DFT results

With PBE, we obtain for Se_{P} in Hg2PI (space group R3m) (14.3% Se) (remark: doubtful) a density of states within about 0.4 eV of the Fermi level of 0.133 states/eV per atom.

Calculations on Te_{Se} in cubic palladium diselenide (1 in 16) with PBE yield a density of states within about 0.4 eV of the Fermi level of 0.576 states/eV per atom.

With PBEsol, we obtain for Ga_{Ge} (site 5 of 7) in Ge7C (space group P3m1) (14.3% Ga) a density of states within about 0.4 eV of the Fermi level of 0.204 states/eV per atom.

Calculations on Cl_{S} (next to 1 Nb and 2 W) in a sheet of W2NbS6 (1 in 30) with PBEsol yield a density of states within about 0.4 eV of the Fermi level of 0.314 states/eV per atom.

With PBE, we obtain for SnInMg2 (space group Cmmm) a density of states within about 0.4 eV of the Fermi level of 0.399 states/eV per atom, a shear modulus (Hill average) of 13.23 GPa, a Young's modulus (Hill average) of 35.95 GPa, a highest zone-centre vibration of the computed cell of 199.2 cm⁻¹ and an energy of mixing from In3Sn and Mg3Sn in the Cmmm structure of -61.73 meV/atom.

With RPBE, we obtain for Ir3CrSi4 (space group R3) a density of states within about 0.4 eV of the Fermi level of 0.552 states/eV per atom, a spin polarisation near the Fermi level of 6.79 % and a largest spin moment on one atom of 0.576 μB.

With r²SCAN, we obtain for neutral Si_{Ge} (site 2 of 5) in ordered Sn0.25Ge0.625Si0.125 (space group R3m) (32-atom cell) a density of states within about 0.4 eV of the Fermi level of 0.056 states/eV per atom.

Calculations on neutral V_{Ta} in Ta2HfC3 (space group P-3m1) (24-atom cell) with TPSS yield a density of states within about 0.4 eV of the Fermi level of 0.243 states/eV per atom.

Calculations on neutral V_{Au} (4-fold site) in Al2Au2Th (space group P4/nmm) (30-atom cell) with PBEsol yield a density of states within about 0.4 eV of the Fermi level of 0.503 states/eV per atom.

With PBEsol, we obtain for B substituting for Si (site 1 of 5) in CSi5 (space group P-6m2) (3.33% B) a density of states within about 0.4 eV of the Fermi level of 0.141 states/eV per atom.

Calculations on O substituting for P in Ca2P (space group R-3m) (under -1% of biaxial strain in the (0001) plane, 25% O) with TPSS yield a density of states within about 0.4 eV of the Fermi level of 0.482 states/eV per atom.

Calculations on ordered Hf0.5Ti0.5C (space group P3m1) with r²SCAN yield a density of states within about 0.4 eV of the Fermi level of 0.096 states/eV per atom.

Calculations on Hf3TiN4 (space group Pm-3m) with PBEsol yield a density of states within about 0.4 eV of the Fermi level of 0.356 states/eV per atom.

Calculations on neutral V_{O} (next to 1 Ir, 1 Ti and 1 W) in Ir2TiWO8 (space group Immm) (24-atom cell) with PBEsol yield a density of states within about 0.4 eV of the Fermi level of 0.232 states/eV per atom.

Calculations on Co3Rh3Ru2 (space group P3m1) with PBEsol yield a density of states within about 0.4 eV of the Fermi level of 1.257 states/eV per atom, a spin polarisation near the Fermi level of -17.76 % and a largest spin moment on one atom of 1.806 μB.

Calculations on a neutral Si-on-Ta antisite (10-fold site) in Ta3GeSi5 (space group C2) (27-atom cell) with r2SCAN+rVV10 yield a density of states within about 0.4 eV of the Fermi level of 0.301 states/eV per atom.